Computed values

optB88-vdW//rev-vdW-DF2 run on CH2NCH* on Al/Ir-terminated IrAl(110) (remark: the same calculation in rev-vdW-DF2 missed its lab check) finished: formation energy relative to CH4(g), NH3(g) and H2(g) = 2.67 eV